Calculated properties

At the GGA-PBEsol level, Al₂PSb (No. 156) ((0001)-plane biaxial strain: +2%) shows a lowest zone-center optical phonon frequency (negative if imaginary) of 64.41 cm⁻¹. According to PET-OMAD-S (machine-learned potential), MgBeZn2S4 (R3m) has a c44 of 25.38 GPa, a Poisson's ratio (Hill) of 0.313, a longitudinal acoustic velocity (polycrystalline average) of 5.933 km/s, an aggregate shear-wave velocity VS of 3.098 km/s and a θD from elastic constants of 388.6 K. At the GGA-PBEsol level, BaSrMg4Ag6 (P6/mmm) shows an electronic density of states near the Fermi level (within about 0.4 eV) of 0.472 states/eV per atom, a maximum zone-centre vibrational frequency of the computational cell of 266.3 cm⁻¹ and a SrMg₂Ag₃–BaMg₂Ag₃ mixing energy (P6/mmm endmembers as reference) of -1.722 meV atom⁻¹. According to MACE-MPA-0 (machine-learned potential), intermetallic Ti₃Ni₃In₂Ga (No. 38) has an aggregate shear-wave velocity VS of 2.393 km/s and a θD from elastic constants of 321.6 K. At the MS-PBEl level, iridium germanide (IrGe₂) (No. 225) shows a formation energy of -0.29 eV per atom. According to r²SCAN, barium tin zinc antimonide (BaSnZnSb₂) (No. 36) (at 3 GPa) has an electronic density of states near the Fermi level (within about 0.2 eV) of 0.114 states/eV per atom. At the GW (G0W0@PBE) level, cesium rubidium sodium phosphide (CsRb₃Na₂P₂) (No. 156) shows a calculated band-gap energy of 0.83 eV. At the MS-B86bl level, intermetallic V₃Ir₅ (No. 38) (remark: doubtful: it includes the strain energy of another functional's geometry) shows a formation energy of -0.54 eV per atom.